First-principles data

crystal; symmetry; theory; result
monoclinic Bi₅In₇; Cm, no. 8; r²SCAN+rVV10; "average QTAIM atomic volume of In 26.9 Å³; average QTAIM atomic volume of Bi 33.7 Å³"
Ba2AgP3; Fmmm; r²SCAN+rVV10; "average QTAIM atomic volume of Ba 26.6 Å³; average QTAIM atomic volume of Ag 22.6 Å³; average QTAIM atomic volume of P 27.3 Å³"
tetragonal ZnAgCaF₆; P4₂nm, no. 102; r2SCAN; "average QTAIM atomic volume of Ag 15.5 Å³; average QTAIM atomic volume of Ca 11.8 Å³; average QTAIM atomic volume of Zn 8.8 Å³; average QTAIM atomic volume of F 14.8 Å³"
orthorhombic RhCaSr₃; C222₁, no. 20; r²SCAN+rVV10; "average QTAIM atomic volume of Sr 38.9 Å³; average QTAIM atomic volume of Ca 27.3 Å³; average QTAIM atomic volume of Rh 62.9 Å³"